Calculated properties

- hexagonal Sb2Te, Se_{Te} center (6-fold site), substituted fraction x = 1/12: r²SCAN+rVV10 (remark: doubtful) density of states within about 0.4 eV of the Fermi energy 0.141 states/eV per atom
- intermetallic MnAl (Pm-3m), Fe_{Mn} center, substituted fraction x = 1/16: LDA density of states within about 0.4 eV of the Fermi energy 0.979 states/eV per atom, spin polarisation of the electronic states near the Fermi level -70.25 %, total spin magnetic moment of the cell 27.27 μ_B, maximum atom-resolved spin moment 1.991 μ_B